HSE06 gives intermetallic Co4NiAu (P4/mmm, No. 123) (remark: doubtful: the run may have ended in a false, metastable or unconverged electronic or spin state; without LO-TO splitting) a top zone-centre optical mode of 269 1/cm.
PBEsol+D3(BJ) predicts that InGa2AlAs4 (Pmm2) (remark: doubtful: it includes the strain energy of another functional's geometry) has a formation energy of -0.27 eV per atom.